Calculated properties

* zinc-blende gallium(III) antimonide in F-43m, hydrogen substituting for antimony, charge q = 0, off-site relaxation of H, quasi-interstitial beside the vacant site: PBEsol (partly with r2SCAN force constants) + T-matrix and Boltzmann transport (remark: the same calculation in r2SCAN missed its lab check; from a small supercell, whose images affect the defect strongly; the host's gap nearly or wholly closes in this functional; rough, as an atom is too loosely held to be harmonic) lattice contribution to the thermal conductivity at 300 K with 1 × 10¹⁷ defects per cm³ 29.5 W m⁻¹ K⁻¹, phonon heat conductivity for 1 × 10¹⁸ defects per cubic centimetre at 300 K 26.3 W m⁻¹ K⁻¹, phonon thermal conductivity at 300 K and a defect density of 1 × 10¹⁹ cm⁻³ 17.1 W m⁻¹ K⁻¹, lattice heat conductivity for 1 × 10²⁰ defects per cubic centimetre at 300 K 6.93 W m⁻¹ K⁻¹
* β-gallium sesquioxide, potassium substituting for gallium, 1×10²⁰ defects per cm³ on octahedral gallium sites, each of charge -2, ignoring scattering by free electrons and holes, mean over crystal directions: HSE06 (partly with r2SCAN force constants) + T-matrix and Boltzmann transport (remark: the same calculation in r2SCAN missed its lab check on dopants that give free carriers) κL (300 K, defect mass perturbation only) 16.0 W m⁻¹ K⁻¹
* 4H-carborundum in P6_3mc, cadmium substituting for carbon, 4H, C(h) site, neutral charge state, 2 unpaired electrons, directionally averaged: r2SCAN + T-matrix and Boltzmann transport (remark: this method missed its lab check; leaves out scattering by the defect's spin or reorientation) lattice contribution to the thermal conductivity at 300 K with 1 × 10¹⁷ defects per cm³ 425 W m⁻¹ K⁻¹, phonon heat conductivity for 1 × 10¹⁸ defects per cubic centimetre at 300 K 401 W m⁻¹ K⁻¹, phonon thermal conductivity at 300 K and a defect density of 1 × 10¹⁹ cm⁻³ 291 W m⁻¹ K⁻¹, lattice heat conductivity for 1 × 10²⁰ defects per cubic centimetre at 300 K 119 W m⁻¹ K⁻¹
* monoclinic HfO2 in P21/c, Ni on Hf's site, charge -2, 2 unpaired electrons, no free-carrier scattering, 1e20 defects/cm³, axes a < b < c: r2SCAN + T-matrix and Boltzmann transport (remark: this method missed its lab check on dopants that give free carriers; the defect's scattering is probably a little low; leaves out scattering by the defect's spin or reorientation; the host's anharmonic force constants fit less well than usual) lattice thermal conductivity κ_lat in the [100] direction at 300 K 11.2 W m⁻¹ K⁻¹, κL along b at 300 K 12.4 W m⁻¹ K⁻¹, lattice contribution to the thermal conductivity normal to both the a and b axes at 300 K 9.70 W m⁻¹ K⁻¹
* zinc-blende boron monophosphide, fluorine substituting for phosphorus, q = -1, S = 1/2, F relaxed off-site, no electron-phonon scattering: r2SCAN + T-matrix and Boltzmann transport (remark: this method missed its lab check on dopants that give free carriers; leaves out scattering by the defect's spin or reorientation) lattice contribution to the thermal conductivity at 300 K with 1 × 10¹⁷ defects per cm³ 469 W m⁻¹ K⁻¹, phonon heat conductivity for 1 × 10¹⁸ defects per cubic centimetre at 300 K 445 W m⁻¹ K⁻¹, phonon thermal conductivity at 300 K and a defect density of 1 × 10¹⁹ cm⁻³ 335 W m⁻¹ K⁻¹, lattice heat conductivity for 1 × 10²⁰ defects per cubic centimetre at 300 K 153 W m⁻¹ K⁻¹, κL at 300 K with 1 × 10²¹ defects/cm³ 52.0 W m⁻¹ K⁻¹
* beta-trisilicon tetranitride, sodium interstitial defect, q = +1, defect density 1×10²⁰ cm⁻³, without phonon-carrier scattering: HSE06 (partly with r2SCAN force constants) + T-matrix and Boltzmann transport (remark: the same calculation in r2SCAN missed its lab check on dopants that give free carriers; the defect's scattering is probably a little low; this method makes the pure crystal's conductivity far too high; rough, as an atom is too loosely held to be harmonic) κL (⊥ c, 300 K) 105 W m⁻¹ K⁻¹, phonon thermal conductivity parallel to the c-axis at T = 300 K 242 W m⁻¹ K⁻¹
* B3 aluminium antimonide, zinc interstitial defect, zero net charge: PBEsol (partly with r2SCAN force constants) + T-matrix and Boltzmann transport (remark: the same calculation in r2SCAN missed its lab check) lattice contribution to the thermal conductivity at 300 K with 1 × 10¹⁷ defects per cm³ 40.7 W m⁻¹ K⁻¹, phonon heat conductivity for 1 × 10¹⁸ defects per cubic centimetre at 300 K 40.0 W m⁻¹ K⁻¹, phonon thermal conductivity at 300 K and a defect density of 1 × 10¹⁹ cm⁻³ 35.2 W m⁻¹ K⁻¹, lattice heat conductivity for 1 × 10²⁰ defects per cubic centimetre at 300 K 20.8 W m⁻¹ K⁻¹, κL at 300 K with 1 × 10²¹ defects/cm³ 8.25 W m⁻¹ K⁻¹